Computed values

Crystal, Symmetry, Functional, Elastic constant C44 [GPa], Poisson's ratio (Hill average), Longitudinal speed of sound in a polycrystal [km/s], Transverse speed of sound in a polycrystal [km/s], Elastic Debye temperature [K]
CsBrF, I4/mmm, HSE06, 4.28, 0.326, 2.527, 1.283, 135.2